DFT results

mTASK gives triclinic GaB4As3PSb in P1 (pressurized to 12 GPa) (remark: doubtful) an average electron effective mass of 0.28 mₑ.
r2SCAN-L gives Li7TaO6 in R3 (+0.5% biaxial strain in the (10-10) plane) (remark: doubtful) an average electron effective mass of 2.68 mₑ.
PBEsol predicts that rhombohedral CuRbCs4Sb2 in R-3m (uniaxial strain ∥ [1-100]: +2%) has an average electron effective mass of 0.20 mₑ.
optB88-vdW gives RbKZnTe in F-43m an average electron effective mass of 0.38 mₑ.
PBEsol predicts that M'-lutetium orthotantalate in P2/c (-0.75% equibiaxial strain in (010)) has an average electron effective mass of 1.81 mₑ.
mBJ predicts that hexagonal Hf2N2Se in P63/mmc (+0.8% equibiaxial strain in (0001)) has an average electron effective mass of 0.46 mₑ.
HSE06 gives YScO4 in Cm (+1% biaxial strain in the (001) plane, other dimensions held) an average electron effective mass of 1.37 mₑ.
rVV10 predicts that alpha-tetrathiafulvalene (C6H4S4) (pressurized to 0.5 GPa) (remark: doubtful) has an average electron effective mass of 1.42 mₑ.
rVV10 predicts that monoclinic Si2H7NS in Cc has an average electron effective mass of 0.58 mₑ.
LDA predicts that Na2H4InO4Br in P4/nmm has an average electron effective mass of 0.41 mₑ.
LDA predicts that tetragonal CdPb4SeTe4 in I4/mmm has an average electron effective mass of 0.20 mₑ.
LDA gives monoclinic GeSnO4 in C2 an average electron effective mass of 0.48 mₑ.
r2SCAN+D4 gives triclinic C9H6AuClN3PS3 in P-1 (remark: doubtful) an average electron effective mass of 5.53 mₑ.
HSE06 predicts that a freestanding sheet of Sn2SeTe (remark: doubtful) has an average electron effective mass of 0.16 mₑ.
PBEsol gives monoclinic SnTa2O6 in C2/m (-1.6% equibiaxial strain in (001)) an average electron effective mass of 0.90 mₑ.
HSE06 gives Mg3Cd4Se7 in R3m an average electron effective mass of 0.16 mₑ.